crystal & space group & system & theory & remark & site energy (0.0 Å from the fault's middle, beside 12 Al) [eV] & site energy (2.3 Å from the fault's middle, beside 12 Al) [eV] & site energy (4.7 Å from the fault's middle, beside 12 Al) [eV] \\
\hline
Al-Sc compound Al₃Sc & Pm-3m & Si solute atom at an Sc lattice site, coherent TB on (111),, mirror twin, relative to the corresponding bulk site & r2SCAN (VASP) & not checked against measurements; the reference site may not be converged & -0.173 & -0.162 & 0.029 \\